HSE06 predicts that a Mo atom occupying an Al lattice site in ordered Ga0.75Al0.25P in P-43m (ordered alloy) has a zero-phonon line for electron capture in charge state +1 of 1.25 eV, a d_FC (electron capture, initial charge state +1) of 0.09 eV, a peak photon energy emitted if electron capture by the +1 charge state is radiative of 1.16 eV and an emission FWHM at 300 K for electron capture in charge state +1 of 0.16 eV.
r2SCAN+rVV10 with HSE06 band edges gives the Fe interstitial in 2H-MoTe2 in P63/mmc (remark: a lower state may be missing) a zero-phonon line (ZPL) for hole capture at q = 0 of 0.63 eV, a relaxation energy E_rel (hole capture, initial charge 0) of 0.04 eV and a photoluminescence linewidth at 300 K for recombination of a valence-band hole with the defect in charge state 0 of 0.10 eV.
r2SCAN+rVV10 with HSE06 band edges gives the Ru interstitial in ordered AlSb0.75As0.25 in P-43m (ordered alloy) (remark: a lower state may be missing) a zero-phonon line (ZPL) for hole capture at q = 0 of 0.74 eV, a relaxation energy E_rel (hole capture, initial charge 0) of 0.12 eV, a mean phonon energy ħω for hole capture at q = 0 of 26 meV, a lower-bound estimate of the Huang–Rhys parameter S for hole trapping in charge state 0 of 4.4, a classical activation energy for non-radiative capture of a hole by the defect with charge 0 of 0.84 eV and a photoluminescence linewidth at 300 K for recombination of a valence-band hole with the defect in charge state 0 of 0.19 eV.
DD-RSH-CAM predicts that a Ce atom occupying a Zr lattice site in zircon-type ZrSiO4 (remark: not checked against measurements) has a zero-phonon line (ZPL) for hole capture at q = -1 of 4.65 eV, a relaxation energy E_rel (hole capture, initial charge -1) of 1.15 eV, a mean phonon energy ħω for hole capture at q = -1 of 88 meV, a lower-bound estimate of the Huang–Rhys parameter S for hole trapping in charge state -1 of 13.1, a classical activation energy for non-radiative capture of a hole by the defect with charge -1 of 2.68 eV and an emission maximum assuming radiative hole capture by a center of charge -1 of 3.50 eV.
HSE06 gives a Pt atom occupying a Cd lattice site in ordered Mg0.75Cd0.25Te in P-43m (ordered alloy) a zero-phonon line (ZPL) for hole capture at q = -1 of 1.55 eV, a relaxation energy E_rel (hole capture, initial charge -1) of 0.29 eV, a mean phonon energy ħω for hole capture at q = -1 of 22 meV, a lower-bound estimate of the Huang–Rhys parameter S for hole trapping in charge state -1 of 12.8, a classical activation energy for non-radiative capture of a hole by the defect with charge -1 of 1.37 eV and an emission maximum assuming radiative hole capture by a center of charge -1 of 1.26 eV.
HSE06 gives a K atom occupying an Al lattice site in luzonite Ga0.75Al0.25As in P-43m (ordered alloy) (remark: a charge may not be stable) a zero-phonon line for electron capture in charge state -1 of 0.85 eV, a d_FC (electron capture, initial charge state -1) of 0.24 eV, a mean phonon energy ħω for electron capture at q = -1 of 22 meV, a lower bound on the Huang–Rhys factor S for electron capture in charge state -1 of 11.1, a classical energy barrier to non-radiative electron capture by the defect in charge state -1 of 0.38 eV and a peak photon energy emitted if electron capture by the -1 charge state is radiative of 0.61 eV.
DD-RSH-CAM predicts that a N atom occupying a Se lattice site in ordered GeSe0.75S0.25 in P-1 (chemically ordered alloy, 2i site, 3 Ge neighbors, mean bond length 2.56 Å) (remark: may be too deep; a lower state may be missing; this method missed its lab check on levels) has a zero-phonon line for electron capture in charge state 0 of 1.26 eV, a d_FC (electron capture, initial charge state 0) of 0.25 eV, a mean phonon energy ħω for electron capture at q = 0 of 35 meV, a lower bound on the Huang–Rhys factor S for electron capture in charge state 0 of 7.2, a classical energy barrier to non-radiative electron capture by the defect in charge state 0 of 0.99 eV and a peak photon energy emitted if electron capture by the 0 charge state is radiative of 1.00 eV.